DFT results

Within r²SCAN ΔSCF on r²SCAN+rVV10 geometries, a C atom (in C9H17HfN2; bonded to H, 2 C and Hf; one of 5 alike) of the adsorbed product of the step Si-H* + HfCp(NMe2)3 → Si-Hf(C5H5)(NMe2)2* + HNMe2 on 2×1-reconstructed Si(100) slab with both atoms of every dimer singly H-terminated (θ = 0.85 nm⁻²) (remark: not checked against measurements; the product may have lower forms) is found to have a core-level C 1s binding-energy shift (relative to C bonded to H, 2 C and Hf in gaseous HfCp(NMe2)3) of -0.30 eV, an initial-state part of the C 1s shift (relative to C bonded to H, 2 C and Hf in gaseous HfCp(NMe2)3) of 0.97 eV and a final-state (screening) part of the C 1s shift (relative to C bonded to H, 2 C and Hf in gaseous HfCp(NMe2)3) of -1.27 eV. Within r²SCAN ΔSCF on r²SCAN+rVV10 geometries, a C atom (in C4H9S; bonded to 2 H, C and S) of reacted BuSH (split into C4H9S (on Mo) and H (on Mo)) on Mo(110) with half a monolayer of O adsorbed at three-fold hollows in a (2×1) pattern (θ = 0.89 nm⁻²) (remark: not checked against measurements; other products may be lower) is found to have a core-level C 1s binding-energy shift (relative to C bonded to 2 H, C and S in gaseous BuSH, after adding the adsorbate-free surface's work function) of -1.56 eV, an initial-state part of the C 1s shift (relative to C bonded to 2 H, C and S in gaseous BuSH, after adding the adsorbate-free surface's work function) of 1.23 eV and a final-state (screening) part of the C 1s shift (relative to C bonded to 2 H, C and S in gaseous BuSH, after adding the adsorbate-free surface's work function) of -2.79 eV. A C atom (in C12H33N4Zr; bonded to 3 H and C; C-C 1.52 Å; one of 3 alike) of reacted Zr(NEtMe)4 (turned into C12H33N4Zr (with H from the slab, on O)) on (0001) surface of α-quartz (SiO2) with 9.7 geminal silanol groups per nm² (θ = 0.70 nm⁻²) was studied in PBEsol ΔSCF on r²SCAN+rVV10 geometries (remark: not checked against measurements; other products may be lower), where its core-level C 1s binding-energy shift (relative to C bonded to 3 H and C in gaseous Zr(NEtMe)4) equals -0.10 eV. Within PBEsol ΔSCF on r²SCAN+rVV10 geometries, a C atom (in C3H8N; bonded to 2 H, N and C) of the adsorbed product of the step Hf(NEtMe)4 → Hf(NEtMe)3* + NEtMe* on clean β-Si3N4(0001) surface (θ = 0.67 nm⁻²) (remark: not checked against measurements; the surface is metastable, as it has a lower form; the product may have lower forms) is found to have a core-level C 1s binding-energy shift (relative to C bonded to 2 H, N and C in gaseous Hf(NEtMe)4) of 0.01 eV. Within HSE06 ΔSCF on r²SCAN+rVV10 geometries, a C atom (bonded to 3 H and N; one of 4 alike) of intact adsorbed SiMe2(NMe2)2 on bare a-InGaZnO4 surface (θ = 0.86 nm⁻²) (remark: not checked against measurements; one small patch, and a learned potential made the glass) is found to have a core-level C 1s binding-energy shift (relative to C bonded to 3 H and N in gaseous SiMe2(NMe2)2) of 1.01 eV. Within HSE06 ΔSCF on r²SCAN+rVV10 geometries, a C atom (bonded to 2 C and N) of intact adsorbed aniline on bare α-Al2O3(0001) (coverage 0.73 per nm²) (remark: not checked against measurements) is found to have a core-level C 1s binding-energy shift (relative to C bonded to N and 2 C in gaseous aniline) of 0.65 eV. Within PBEsol ΔSCF on r²SCAN+rVV10 geometries, a C atom (in CH3Al; bonded to 3 H and Al) of reacted AlHMe2 (split into CH4Al (on Ru) and CH3 (on Ru)) on clean Ru(0001) (θ = 0.99 nm⁻²) (remark: not checked against measurements; other products may be lower) is found to have a core-level C 1s binding-energy shift (relative to C bonded to 3 H and Al in gaseous AlHMe2, after adding the adsorbate-free surface's work function) of -1.13 eV. A C atom (bonded to 1 H at 1.09 Å and 3 Si at 1.87 to 1.92 Å; 0.9 Å into the 4H-SiC from the interface at the C face (000-1) of 4H-SiC) in a stack of nitrided SiO2 on the polar faces of 4H-SiC was studied in r²SCAN ΔSCF on HSE06 geometries (remark: atoms' shifts narrowly missed their lab check; one small model of the interface), where its core-level C 1s binding-energy shift (relative to the mean line inside the 4H-SiC) equals 0.56 eV. Within HSE06 ΔSCF on r²SCAN+rVV10 geometries, a C atom (bonded to 3 H and Ga; C-Ga 1.96 Å) of intact adsorbed GaMe3 on bare monoclinic-phase HfO2 (-111) substrate (θ = 0.76 nm⁻²) (remark: not checked against measurements) is found to have a core-level C 1s binding-energy shift (relative to C bonded to 3 H and Ga in gaseous GaMe3) of -1.23 eV. A C atom (in CH3Ga; bonded to 3 H and Ga) of reacted GaMe3 (split into CH3Ga (on Ru), CH3 (on Ru) and CH3 (on Al and Ru)) on RuAl(110) (clean surface) (θ = 1.00 nm⁻²) was studied in r²SCAN ΔSCF on r²SCAN+rVV10 geometries (remark: not checked against measurements; other products may be lower), where its core-level C 1s binding-energy shift (relative to C bonded to 3 H and Ga in gaseous GaMe3, after adding the adsorbate-free surface's work function) equals -1.02 eV, its initial-state part of the C 1s shift (relative to C bonded to 3 H and Ga in gaseous GaMe3, after adding the adsorbate-free surface's work function) equals 1.07 eV and its final-state (screening) part of the C 1s shift (relative to C bonded to 3 H and Ga in gaseous GaMe3, after adding the adsorbate-free surface's work function) equals -2.09 eV. A C atom (bonded to 3 H and Al; one of 2 alike) of intact adsorbed AlMe2Cl on clean Si-Co-Si trilayer-terminated CoSi2(111) (θ = 0.91 nm⁻²) was studied in RPBE ΔSCF on r²SCAN+rVV10 geometries (remark: not checked against measurements; at best metastable, as a reacted form is lower), where its core-level C 1s binding-energy shift (relative to C bonded to 3 H and Al in gaseous AlMe2Cl, after adding the adsorbate-free surface's work function) equals -2.18 eV. Within PBEsol ΔSCF on r²SCAN+rVV10 geometries, a C atom (bonded to 2 H and C, and to Ir of the surface) of intact adsorbed AlEt3 on clean Ir(111) (θ = 0.98 nm⁻²) (remark: not checked against measurements; partly dissociated, with a bond stretched by over 18%) is found to have a core-level C 1s binding-energy shift (relative to C bonded to 2 H, C and Al in gaseous AlEt3, after adding the adsorbate-free surface's work function) of 0.19 eV. A C atom (in C2H5Zn; bonded to 3 H and C) of the adsorbed product of the step ZnEt2 → ZnEt* + Et* on clean Rh(111) (θ = 1.01 nm⁻²) was studied in r²SCAN ΔSCF on r²SCAN+rVV10 geometries (remark: not checked against measurements; the product may have lower forms), where its core-level C 1s binding-energy shift (relative to C bonded to 3 H and C in gaseous ZnEt2, after adding the adsorbate-free surface's work function) equals -1.25 eV, its initial-state part of the C 1s shift (relative to C bonded to 3 H and C in gaseous ZnEt2, after adding the adsorbate-free surface's work function) equals 0.59 eV and its final-state (screening) part of the C 1s shift (relative to C bonded to 3 H and C in gaseous ZnEt2, after adding the adsorbate-free surface's work function) equals -1.84 eV. A C atom (in CH3; bonded to 3 H, and to Ga of the surface) of reacted SiMe3Cl (split into C2H6ClSi (on Ga and N) and CH3 (on Ga)) on GaN(10-10) (clean surface) (θ = 1.01 nm⁻²) was studied in r²SCAN ΔSCF on r²SCAN+rVV10 geometries (remark: not checked against measurements; other products may be lower), where its core-level C 1s binding-energy shift (relative to C bonded to 3 H and Si in gaseous SiMe3Cl) equals -1.68 eV, its initial-state part of the C 1s shift (relative to C bonded to 3 H and Si in gaseous SiMe3Cl) equals 0.16 eV and its final-state (screening) part of the C 1s shift (relative to C bonded to 3 H and Si in gaseous SiMe3Cl) equals -1.84 eV.